DFT results

We ran r²SCAN on Al₂PAs (#115) and found that its volumetric mass density is 3.067 g/cm^3, its mean nearest-neighbor separation is 2.400 Å, its unit cell dimension a is 3.941 Å, its c-axis lattice parameter is 5.572 Å and its mean distance d_avg of the 4 nearest atoms from the Al site is 2.413 Å.